Simulation summary

When aqueous-phase Si–N bond scission by F⁻/NH4⁺ in the SiN_x model cluster Si(NH2)F2-N(SiH3)2 (with 3 extra water molecules treated explicitly, 1 mol L⁻¹ preassembled etchant, via an associative pathway) is calculated with ωB97M-V/SMD//B3LYP-D4 (remark: this method missed its lab check; probably overstates the barrier, as another protonated group would leave first; counts from a minimum that may not be reached; ωB97M-V's Si-N barriers are far below those from measured etch rates), the ΔG‡(25 °C, largest rise from reactants or any earlier minimum, incl. off-path) is 43.8 kJ mol⁻¹ and the log10 k (Eyring, per bond, k in s⁻¹, 25 °C, 1 M preassociated etchant) is 5.1.
We ran binary-encounter-Bethe (BEB) theory on Hartree-Fock orbitals with an ωB97M-V threshold on gaseous PH2(SMe) (name: (methanethiolato)phosphine) (remark: this method missed its lab check) and found that its peak electron-impact total ionization cross section (TICS) is 11.0 Å².
We ran r²SCAN+rVV10 on a neutral Te atom on As's site in adsorbate-free GaAs(110) (cell cross-section 1.35 nm² parallel to the surface) (remark: this method missed its lab check; may include the trapping of the dopant's carrier) and found that its segregation energy from the sixth atomic layer to the top atomic layer, negative if favourable is -1.11 eV, its segregation energy, 6th atomic layer → 2nd atomic layer (negative = favourable) is -0.42 eV, its ΔE_seg(L6→L3), negative for favourable segregation is -0.36 eV and its segregation energy from layer 6 to layer 4, negative if favorable is -0.20 eV.
When the reaction BBr* + H* → HBr* + B* on W(110) is calculated with r²SCAN+rVV10//rev-vdW-DF2 (remark: not checked against measurements), the Δ_rE for separately adsorbed species is 1.83 eV.